{"compound": "a-SiO₂ slab with 4.1 surface OH per nm²", "system": "reaction CHO2* + H2 → HCOOH + H* at a full inhibitor layer of HCOOH (bound by HCOOH + OH* → CHO2* + H2O; 4.1 per nm²), slab cell with a surface area of 1.45 nm²", "method": "optB88-vdW//r2SCAN+rVV10", "remark": "r2SCAN+rVV10 missed its lab check on layers' densities and losses; one patch of a glass that a learned potential made; the slab has a lower form", "ΔE‡ (from the adsorbed state) [eV]": 1.26, "transition-state energy relative to the separated reactants [eV]": 1.13, "adsorbed-product state energy with respect to the isolated reactants [eV]": 0.41, "reaction energy to the fully separated products, referenced to the separated reactants [eV]": 0.99, "desorption energy of the gaseous by-product [eV]": 0.57}
{"compound": "boron-doped amorphous silica (4 B per 15 Si, Si₃₀B₈O₇₂ supercell)", "system": "reaction B-O + NH3 → B-NH2 + H-O of one molecule with one B-O bond, at the bond with the lowest TS energy found", "method": "r2SCAN on r2SCAN+rVV10 geometries", "remark": "barely checked against measurements; the glass is a bond-switching model; probably about 0.2 eV too low, to judge by coupled cluster on molecules", "ΔE‡ relative to the molecule's lowest minimum beside the bond [eV]": 1.35}
{"compound": "4H-polytype SiC(11-20) covered by H", "system": "reaction SiHCl(g) + H* → SiH2Cl* (insertion in a surface bond) at a surface Si atom, lateral cell area of 1.07 nm²", "method": "ωB97M-V//r2SCAN+rVV10", "remark": "not checked against measurements", "transition-state energy relative to the adsorbed state [eV]": 0.46, "transition-state energy relative to the separated reactants [eV]": -0.22, "reverse activation barrier E_a(rev) [eV]": 1.69}
{"compound": "unpassivated W(110) surface", "system": "reaction WCl4* → WCl3* + Cl* (further dissociation; following WCl5 → WCl4* + Cl*; the grafted W is bonded to four W of the surface), lateral cell area of 1.13 nm²", "method": "r2SCAN+rVV10", "remark": "not checked against measurements", "activation energy E_a [eV]": 0.00}
{"compound": "a-Al₂O₃ slab with 7.2 surface OH per nm²", "system": "reaction acetone → C3H5O* + H* (as an enolate), slab cell with a surface area of 1.11 nm²", "method": "HSE06-D3(BJ)//r2SCAN+rVV10", "remark": "r2SCAN+rVV10 missed its lab check on barriers; a lower path may exist; includes a surface proton's move; one patch of a glass that a learned potential made; other bonds change too; the slab has a lower form", "ΔE‡ (from the adsorbed state) [eV]": 1.17}
{"compound": "Si(111), with one H on each top Si atom", "system": "etch step (*Si)SiH(OH)2 → *SiH + Si(OH)2(g) (Si(OH)2 leaving), 1.15 nm² cell", "method": "r2SCAN+rVV10", "remark": "this method missed its lab check on barriers", "energy barrier [eV]": 2.13, "transition-state energy relative to the adsorbed products [eV]": 0.54}
{"compound": "amorphous silicon oxycarbide with 9% C and no H (modelled as Si42C10O64)", "system": "reaction Si-C + HF → Si-F + H-C of one molecule with one Si-C bond, at the bond with the lowest transition state found", "method": "rev-vdW-DF2 on r2SCAN+rVV10 geometries", "remark": "barely checked against measurements; the glass is a bond-switching model; probably about 0.2 eV too low, to judge by coupled cluster on molecules", "ΔE‡ relative to the molecule's lowest minimum beside the bond [eV]": 1.31}
{"compound": "beta-Si₃N₄ (0001) surface, 6.0 OH/nm² + 6.0 NH/nm²", "system": "reaction O-H* + HfCl4 → O-HfCl3* + HCl (first ligand exchange), lateral cell area of 1.50 nm²", "method": "RPBE//r2SCAN+rVV10", "remark": "r2SCAN+rVV10 missed its lab check on barriers; a lower path may exist", "transition-state energy relative to the adsorbed state [eV]": 1.18, "transition-state energy relative to the separated reactants [eV]": 1.47, "barrier for the back reaction out of an intermediate [eV]": 0.35, "max(E_j − E_i) over all states i and later states j of the reaction path, including the desorbed state [eV]": 1.47}